Calculated properties

zirconium disilicide (space group Cmcm), interstitial W atom | DFT (r2SCAN) (remark: not checked against measurements) | dissolution energy of W, referenced to bulk W: 1.90 eV
H transfer from adsorbed CH3CH2I to the surface, leaving adsorbed CH3CHI, on Ir(111) already bearing 1.9 MeCp ligands per square nanometer, surface cell area 1.61 nm² | r²SCAN+rVV10//rev-vdW-DF2 (remark: not checked against measurements) | reaction energy with each species adsorbed separately: -0.33 eV
wurtzite zinc(II) oxide, pair made of a substitutional S impurity at the O site and a substitutional Na impurity at the Zn site, charge +1, C1 symmetry, local vibrational mode: the 3rd highest of 3 found about its light atoms, an asymmetric Zn-S-Na stretch, in a phonon gap | PBEsol at r²SCAN's lattice (remark: its lab check passed, but had no case like this) | harmonic wavenumber: 296 1/cm
otherwise unpassivated Si(001)-(2×1), reaction SiH2Cl* → SiHCl* + H* (decomposition of an adsorbed fragment; the group's H moves to a surface Si atom that is three or more bonds from its site, and its Si atom bonds to a surface Si atom that is two bonds from its site) at the two atoms of one dimer (Ge-SiH2Cl and Ge-Cl), 2.36 nm² surface cell | transition-state theory on rev-vdW-DF2//r²SCAN+rVV10 (remark: r2SCAN+rVV10 missed its lab check on barriers; a lower path may exist; may be too high, as neighbouring dimers tilt alike at a saddle; other bonds change too; the reference surface relaxed to a lower form) | log₁₀ of the first-order rate constant for barrier crossing at 400 °C, in s⁻¹: 2.7 | log₁₀ of the first-order rate constant for barrier crossing at 600 °C, in s⁻¹: 4.9 | log₁₀ of the first-order rate constant for barrier crossing at 800 °C, in s⁻¹: 6.3 | log₁₀ of the first-order rate constant for barrier crossing at 1000 °C, in s⁻¹: 7.3